Compound & Symmetry & Functional & Formation energy per atom [eV per atom] \\
\hline
Mn2MoO4 & C2/c & r2SCAN+U+rVV10 & -2.00 \\